compound  case  theory  remark  result
reaction Ti(HN(CH3)2)(N(CH3)2)N* → Ti(N(CH3)2)N* + HN(CH3)2* on N/Ti-terminated TiN(100)  -  harmonic transition-state theory on r²SCAN+rVV10//rev-vdW-DF2  the same calculation in rev-vdW-DF2 missed its lab check on barriers  log10 of the forward rate coefficient in s⁻¹ at 200 °C 1.7; log10 of the forward rate coefficient in s⁻¹ at 300 °C 3.7; log10 of the forward rate coefficient in s⁻¹ at 400 °C 5.0; log10 of the reverse reaction rate per site in s⁻¹ at unit coverages and 300 °C 8.0
gaseous SiH(NEt2)⁺  doublet, cation of: (diethylamido)hydridosilicon  ωB97X-D3(BJ)  -  ZPE 4.035 eV